{"formula": "Cu₉In₂Ge", "sg": "I4/mmm", "case": "I4/mmm atomic arrangement with 56% mixed pairs", "xc": "SG4", "remark": "doubtful: it includes the strain energy of another functional's geometry", "ΔEf [eV/atom]": -0.01}
{"formula": "In2ZrCl6", "sg": "P-31m", "xc": "vdW-DF-cx", "ΔEf [eV/atom]": -1.75}
{"formula": "nickel molybdate", "sg": "Cmcm", "case": "up-up-down-down spin configuration", "xc": "HSE06", "net spin moment [μB per atom]": 0.00}
{"formula": "Na₈Mo₂N₄SO₃", "sg": "P1", "case": "external pressure of 2.5 GPa", "xc": "r²SCAN", "calculated lowest direct band-gap energy E_dir [eV]": 2.830}